* Ge in place of one Si atom 1.9 Å below the Si-terminated TaSi2(10-12) surface: r2SCAN+rVV10 on rescaled rev-vdW-DF2 geometries (remark: the same calculation in rev-vdW-DF2 missed its lab check on pure metals) substitution energy of Ge for Si relative to bulk Ge and bulk Si 0.54 eV, segregation energy relative to the equivalent site 4.2 Å below the surface (negative if this site is favored) 0.08 eV
* amorphous mixed oxide of indium, gallium and zinc in the atomic proportions 2:1:1, In atom (bonded to 6 O at 2.07 to 2.31 Å), quenched, defect-free, sample ID 3: LAK on r2SCAN geometries (remark: such values missed their lab check, which had only other elements; a learned potential made the glass) ¹¹⁵In quadrupolar coupling constant C_Q -216 MHz
* TiN (Fm-3m), under a constant hydrostatic pressure of 4 GPa, in tension along [111], other stresses relaxed, stress and strain counted from the hydrostatic state: RPBE σ_true at 1% tensile strain 4.15 GPa, σ_true at 2.5% tensile strain 10.3 GPa, σ_true at 5% tensile strain 20.1 GPa, σ_true at 7.5% tensile strain 29.6 GPa, σ_true at 10% tensile strain 38.7 GPa, σ_true at 12.5% tensile strain 47.3 GPa
* the aqueous cleavage of the Si-Si bond of Si(SiH3)(OH)2-SiH3 (a cluster model of silicon) by water (helped by H3PO4), 3 further explicit waters, etchant at 1 mol/L, direct path with no adduct: ωB97M-V/SMD//B3LYP-D4 (remark: this method missed its lab check) electronic energy of the entrance-channel complex relative to the separated-reactant asymptote -46.8 kJ/mol, electronic energy of the first transition state relative to the separated reactants (Si-O forms, Si-Si breaks and H transfer) 36.9 kJ/mol, Eel(INT, bond broken, new group on the center) − Eel(separated reactants) 28.3 kJ/mol, ΔE_elec of transition state TS2 (3-fold H transfer) vs. separated reactants 45.5 kJ/mol, relative electronic energy of the product complex (separated reactants set to zero) -145.1 kJ/mol
* interstitial H near the interface of monoclinic HfO2(001) on amorphous SiO2, 2.3 Å into the monoclinic HfO2 from interface 2, bonded to 1 O at charge +1, bonded to 2 Hf at charge -1: HSE06 (remark: one site in one model; a metastable level; its depth differs with its charge; this method missed its lab check; includes rebonding) vertical level above the valence band of monoclinic HfO₂, charge 0 to -1 4.87 eV, E(q = -1, geometry of q = 0) − E(q = -1, relaxed geometry) 2.63 eV, vertical level above the valence band of monoclinic HfO₂, charge -1 to 0 0.31 eV, E(q = 0, geometry of q = -1) − E(q = 0, relaxed geometry) 1.93 eV, ΔQ (0/-1) 11.9 amu^½ Å
* CuAu-ordered GaAlAs2 (P-4m2), O on As's site, an ordered alloy: r²SCAN oxygen Bader net charge at a total defect charge of +1 -1.70 e, oxygen Bader net charge at a total defect charge of -1 -1.72 e
* freestanding ZrO₂ membrane with (210) faces and 3 cation layers, derived from the antipolar orthorhombic Pbca polymorph, pristine surface, indexed using lattice parameters 10.1, 5.3 and 5.1 Å: LDA on r2SCAN+rVV10 geometries (remark: not checked against measurements) total energy of the corresponding bulk phase relative to the bulk m-phase (P21/c) 26.4 meV per cation
* dissociation of adsorbed COH into adsorbed CO and H on the Al/Ni-terminated NiAl(110) surface: RPBE//rev-vdW-DF2 (remark: not checked against measurements) ΔrE for separately adsorbed species -1.15 eV